First-principles data

## MgTaCoIr in F4̄3m, #216
r2SCAN results
magnitude of ms(Co) with SOC: 1.51 μ_B

## Ca₂AlSbO₆ in P2₁/c, #14
r2SCAN results
shear modulus: 106 GPa
elastic modulus: 267 GPa
Poisson ratio (ν): 0.26
density: 4.90 g/cm^3
bulk modulus (K): 183 GPa
universal anisotropy index A^U: 0.14